Calculated properties

clean Si(111)-2×2 with adatoms, band of the Si-B stretch of BH2 bonded to Si (mixed with the motion of the slab's own bonds; one mode per cell) at the reacting site after the step BH3(g) → BH2* + H* (at an adatom and the nearest rest atom (bare Si and bare Si)), 1.5 nm² surface cell
functional: DFT-PBEsol
remark: the product may have lower forms
mean length of the bonds involved in the stretch: 1.932 angstrom

amorphous SiO2 with 4.1 OH per nm², band of the O-H stretch of hydrogen-bonded OH bonded to Si (the 2nd highest in wavenumber of 3 such; one mode per cell) at the reacting site before the step O-H* + O-SiMe2(NMe2)* → (O)2SiMe2* + HNMe2 (earlier: SiMe2(NMe2)2 binds at O-H and loses NMe2 as HNMe2), 1.5 nm² cell
functional: DFT-PBEsol
remark: one small patch, and a learned potential made the glass
mean length of the bonds involved in the stretch: 0.999 angstrom